Crystal & Symmetry & Case & Method & Remark & Result \\
\hline
SrPbZr2O6 & I-42m & -3% biaxial strain in the (001) plane & DFT (PBE) & doubtful & orientationally averaged effective hole mass (harmonic average) 1.114 mₑ \\
C1 N3 Ta2 W2 & Imm2 & +2.4% axial strain in the [100] direction & SevenNet-0 (machine-learned potential) & - & volume 11 Å³/atom \\
Mo1 Re1 S2 Se2 & P3m1 & - & LDA (VWN) & - & calculated bandgap energy 0.0 eV \\
Ag1 Ba1 Ni1 P2 & I-4m2 & - & DFT (PBEsol) & - & DOS near EF (about ±0.2 eV) 0.628 states/eV per atom \\
GeSi5N8 & Pm & +1.6% biaxial strain in the (010) plane & HSE06@PBE & - & calculated bandgap energy 5.5 eV \\
B1 In1 N6 Sc4 & P3m1 & - & DFT (r2SCAN) & - & electron effective mass m* 0.32 mₑ \\
O5 Ti1 W1 & Amm2 & - & DFT (PBE) & - & DOS near EF (about ±0.2 eV) 0.077 states/eV per atom \\
Ge5 Hf1 Ni1 & P4/mmm & - & MACE-MPA-0 (machine-learned potential) & - & formation energy from the elements 0.0 eV per atom \\
Al1 N8 Sc6 Y1 & Pmm2 & - & DFT (PBE) & - & crystal density 4.447 g/cm³; average nearest-neighbor distance ⟨dNN⟩ 2.225 angstrom; unit-cell edge length a 3.187 angstrom; unit-cell parameter b 4.562 angstrom; lattice constant c 12.78 angstrom; average nearest-neighbor distance at the 6-coordinate Al site 2.197 angstrom \\
Al5 As2 P3 & R3m & - & DFT (PBE) & - & εs 11 \\
Cd1 Te2 Zn1 & P-4m2 & - & DFT (PBE) & doubtful & mean clamped-ion dielectric constant 9.613; directionally averaged long-wavelength refractive index 3.100 \\
Nb1 Si6 Ti2 & C222 & uniaxial strain ∥ [010]: +1.5%, transverse dimensions constant & PET-OMAD-S (machine-learned potential) & - & elastic strain energy 2.644 meV atom⁻¹; σ_uniaxial (tensile > 0) 3.960 GPa \\